Task: estimate the DFT (PBEsol) result for a (1 0 0) slab of tetragonal YCu4Zn2 intermetallic (I4/mmm) (film 12.7 angstroms in thickness).
Answer: workfunction 4.24 eV

Task: estimate the DFT (LDA) result for a Sb_{P} center (next to 1 Al and 3 Ga) in monoclinic Ga6AlP2As5 (Cm) (1 out of 6).
Answer: theoretical maximum gap around the Fermi energy 0.742 eV and theoretical gap between the highest occupied and lowest unoccupied levels 0.742 eV

Task: estimate the rev-vdW-DF2 result for a Se_{Te} center (site 3 of 3) in monoclinic tantalum(IV) telluride (C2/m) (1 out of 18).
Answer: mean density of states in a window of roughly ±0.4 eV centred on EF 0.405 states/eV per atom

Q: What does hybrid DFT (HSE06) give for tetragonal SrMgGaGe2 (strontium magnesium gallium germanide) (I-4m2) (remark: doubtful: it includes the strain energy of another functional's geometry)?
A: The formation energy from the elements is -0.39 eV/atom.

Q: What does hybrid DFT (HSE06) give for a V_{As}^0 center (site 3 of 3) in tetragonal Ga7As6Sb (I-4m2) (28-site supercell)?
A: The theoretical gap between the highest occupied and lowest unoccupied levels is 0.000 eV.

Q: What does GW (G₀W₀@r2SCAN) give for a Ge_{Al} center in ReO3-type aluminium trifluoride (1 out of 16)?
A: The theoretical maximum gap around the Fermi energy is 5.729 eV and the theoretical gap between the highest occupied and lowest unoccupied levels is 4.535 eV.
Experiment gives undoped AlF3 (R-3c) a band gap of 11.0 eV (approximate value).

Task: estimate the DFT (LDA) result for K2HfH6 (P-62m).
Answer: V/N 11.7 Å³ per atom

Q: What does DFT (r2SCAN) give for a (1 0 1) slab of tetragonal Sc5Au4In intermetallic (P4/mmm) (film 9.9 angstroms in thickness)?
A: The mean distance to the closest neighbouring atom is 2.827 Å, the separation of the film's two opposite outermost atomic planes is 9.220 Å and the shortest interatomic distance d_min is 2.751 Å.

Q: What does DFT (r2SCAN) give for a neutral Ca vacancy in BaCaTa2O6 (P4/mmm) (40-atom cell)?
A: The mean density of states in a window of roughly ±0.4 eV centred on EF is 0.223 states/eV per atom.

Task: estimate the DFT (r2SCAN) result for tetragonal CoRuCuAl3 intermetallic (I4/mmm) (remark: doubtful).
Answer: enthalpy of mixing ΔH_mix from the P4/mmm end members Ru2CuAl3 and Co2CuAl3 6.922 meV per atom

Task: estimate the r2SCAN+D3(BJ) result for an ultrathin sheet of monoclinic ordered Sb2S1.5Te1.5 (P2/m) (layer count 1).
Answer: formation energy from the elements -0.13 eV/atom

Q: What does MS-PBEl give for a P_{Te} center (site 2 of 7) in triclinic ordered Sn0.375Ge0.625Se0.125Te0.875 (P1) (1 out of 14) (remark: doubtful: it includes the strain energy of another functional's geometry)?
A: The energy of substitution is 0.59 eV.

Q: What does TASK give for a Te_{I} center in β-copper monoiodide (P-3m1) (1 out of 18)?
A: The total spin magnetic moment of the cell is 0.994 μB and the maximum atom-resolved spin moment is 0.171 μB.

Task: estimate the DFT (PBEsol) result for a slab model of the (110) surface of Rh8Pt intermetallic (thickness ≈ 11 Å, indexed as {100} in the underlying cubic cell).
Answer: a-axis lattice constant 3.794 Å, lattice constant b 11.39 Å, mean distance to the closest neighbouring atom 2.632 Å and vertical distance between the top and bottom atoms 9.362 Å

Q: What does DFT (r2SCAN) give for Y2CoIr2Rh (C2/m)?
A: The mean density of states in a window of roughly ±0.4 eV centred on EF is 0.894 states/eV per atom, the G_Hill is 72.48 GPa, the isotropic Young's modulus in the Voigt–Reuss–Hill (VRH) scheme is 192.2 GPa, the max. Γ phonon freq. (computed cell) is 242.4 cm⁻¹, the enthalpy of mixing ΔH_mix from the R-3m end members Y2Ir3Rh and Y2Co3Rh is 15.05 meV per atom and the νH is 0.326.

Task: estimate the HSE12 result for tetragonal Li4Sr4BiSb3 (lithium strontium bismuth antimonide) (I4mm).
Answer: theoretical energy gap 1.43 eV

Q: What does DFT (PBEsol) give for orthorhombic ScAgZrS4 (scandium silver zirconium sulfide) (Imma)?
A: The V/N is 21.3 Å³ per atom.

Q: What does HSEsol give for the (100) surface of Ta3NbP4 (Imm2) (8.2 Å film)?
A: The theoretical energy gap is 0.00 eV.

Q: What does DFT (PBEsol) give for a slab model of the (010) surface of CaInBr3 (calcium indium bromide) (thickness ≈ 14 Å, Tl substituted for the outermost In)?
A: The mean distance to the closest neighbouring atom is 2.901 Å, the vertical distance between the top and bottom atoms is 12.72 Å and the shortest interatomic distance between a substituted site and the remainder of the film is 3.033 Å.

Task: estimate the BLYP result for tetragonal silver aluminium oxide (I-42d) (remark: doubtful: it includes the strain energy of another functional's geometry).
Answer: formation energy from the elements -2.11 eV/atom

Q: What does r2SCAN+rVV10 give for a (1 0 0) slab of monoclinic elemental silicon (C2/m) (12.0 Å slab, dangling bonds saturated with H)?
A: The γ (relative to bulk and molecular H2) is 0.155 J/m^2.

Task: estimate the hybrid DFT (HSE06) result for Zn2WO4 (C2/c).
Answer: V/N 13.6 Å³ per atom

Q: What does DFT (r2SCAN) give for orthorhombic Zr3Hf2TiGeSi2 (Amm2)?
A: The mean density of states in a window of roughly ±0.4 eV centred on EF is 0.590 states/eV per atom and the enthalpy of mixing ΔH_mix from the P-62m end members Zr3Ti3GeSi2 and Zr3Hf3GeSi2 is 5.304 meV per atom.

Q: What does hybrid DFT (HSE06) give for a Cr_{Al} center in cubic aluminium antimonide (1 out of 16)?
A: The total spin magnetic moment of the cell is 3 μB and the maximum atom-resolved spin moment is 3.669 μB.

Q: What does DFT (LDA) give for an ultrathin sheet of CdPSe2S?
A: The VBM depth below vacuum is 5.68 eV.

Q: What does hybrid DFT (HSE06) give for a (1 0 0) slab of tetragonal V7Ru intermetallic (I4/mmm) (film 8.4 angstroms in thickness)?
A: The workfunction is 4.83 eV.

Q: What does MS0 give for the (100) surface of In5PAs4 (Imm2) (6.4 Å film)?
A: The theoretical energy gap is 0.68 eV.

Task: estimate the DFT (PBEsol) result for a Fe_{Ti} center (14-fold site) in triclinic HfTi4N (hafnium titanium nitride) (P-1) (1 out of 24) (remark: doubtful).
Answer: total spin magnetic moment of the cell 0.998 μB and maximum atom-resolved spin moment 1.016 μB

Q: What does DFT (r2SCAN) give for the (001) surface of NpB12 (Fm-3m) (11.1 Å film)?
A: The workfunction is 5.04 eV.

Task: estimate the DFT (r2SCAN) result for a (11-20) slab of rhombohedral KIrSe2 (potassium iridium selenide) (R-3m) (film 7.7 angstroms in thickness).
Answer: surface energy 0.79 J/m^2

Q: What does DFT (PBEsol) give for a (0 0 1) slab of tetragonal Fe2Pt2Ni3 intermetallic (I4/mmm) (film 12.4 angstroms in thickness)?
A: The workfunction is 4.60 eV.

Task: estimate the PBEsol+U result for a (1 0 0) slab of tetragonal Li3UO4 (lithium uranium oxide) (I4/mmm) (film 8.9 angstroms in thickness).
Answer: maximum atom-resolved spin moment 0.830 μB